Simulation summary

formula; symmetry; case; method; remark; work function [eV]
SrRh2As2; I4/mmm; (101) surface, 11.4 Å film; r²SCAN; -; 4.26
ReFeP; -; film with its surfaces parallel to the (010) planes, ~8 Å thick, outermost Fe replaced by Ru; r²SCAN; -; 4.94
Fe2Co2Ge; -; (0001) film, about 12 Å thick (on the ordered crystal's own axes), with Ni for the outermost Fe; GGA-PBEsol; -; 4.50
D022-TiNi3; -; (1 0 0)-oriented surface, 3.5 Å thick film; GGA-PBEsol; -; 4.31
TaMo; C2/m; (0 1 0)-oriented surface, 9.0 Å thick film; HISS+SOC; -; 4.78
HfNbSn2S8; -; neutral Sn vacancy (site 2 of 2) in a sheet, 36-atom cell; HSE12s; doubtful; 6.92
VCr8; I4/mmm; (1 0 0)-oriented surface, 8.5 Å thick film; rMS-RPBEl; -; 4.06
Ti2Ta2C3; C2/m; (0 0 1)-oriented surface, 10.4 Å thick film; rMS-RPBEl; -; 3.03